Calculated properties

With LDA, we obtain for a free-standing 2D crystal of HfSn3Te2S6 (remark: doubtful) a work function of 5.7 eV.
Calculations on a (10-10)-oriented surface of Hf2TiN3 [P-3m1, trigonal] (5.4 Å film) with GGA-PBEsol yield a work function of 4.0 eV.
Calculations on the (11-20) surface of PtNi2Si6 [P-3m1] (3.9 Å film) with r²SCAN yield a work function of 4.6 eV.
With GGA-PBE, we obtain for the (100) surface of TiVO4 [Cmmm] (9.7 Å film) a work function of 5.8 eV.
Calculations on a (100)-oriented surface of TaNb3V2C6 [C2/m, monoclinic] (13.8 Å film) with r²SCAN yield a work function of 4.1 eV.
Calculations on a free-standing 2D crystal of HfSeTe [P3m1, trigonal] (2 layers) with GGA-PBE (remark: doubtful) yield a work function of 4.9 eV.
Calculations on the (10-10) surface of hcp Fe [P63/mmc] (12.8 Å film) with GGA-PBE (remark: doubtful) yield a work function of 4.8 eV. In experiments on Fe (γ), the work function is 4.68 eV (relatively uncertain, photoemission).
With GGA-PBEsol, we obtain for a (100)-oriented surface of AgCu2Al3 [C2, monoclinic] (9.1 Å film) a work function of 4.5 eV.